Calculated properties

With B3LYP-D4/C-PCM, we obtain for TS2 of H₂O₂-mediated oxidation of the Al-P bond in the AlCl₂(H₂O)-PH₂ cluster (AlP model) in aqueous solution (3 further explicit waters, etchant at 1 mol/L, multistep oxidation; at this point: Al-O forms) an aluminum–phosphorus separation along the bond to the leaving group of 2.597 angstrom, an imaginary frequency magnitude of 81 cm-1, an Al-O distance (forming bond) of 2.939 angstrom and an attack angle relative to the bond to the leaving group of 81 degrees.